formula & method & barrier height from the adsorbed reactant to the transition state [eV] \\
\hline
CH3CH* → CH2CH* + H* on Ir(100) & RPBE//rev-vdW-DF2 & 0.69 \\